Crystal; Symmetry; Method; Result
Co2PdPt3Ni2; Amm2; DFT-PBEsol; mean separation ⟨d⟩ between palladium and its 12 closest neighbors 2.636 Å
PdAu2AgCu2Sn2; Pm, no. 6; DFT-PBE; "mean separation ⟨d⟩ between palladium and its 12 closest neighbors 2.917 Å; mean separation ⟨d⟩ between gold and its 12 closest neighbors 2.918 Å"